| Compound | Space group | Case | Theory | Remark | Total magnetization of the cell [μB] | Maximum site-projected spin moment [μB] |
|---|---|---|---|---|---|---|
| NaFeSO4F | P-1 | N substituting for O (site 4 of 4), 1 in 16 | r²SCAN+rVV10 | doubtful | 0.492 | 3.765 |
| rhombohedral beta-CuCNS | - | substitutional antimony on the carbon site, 1 in 8 | DFT-LDA | - | 0.914 | 0.179 |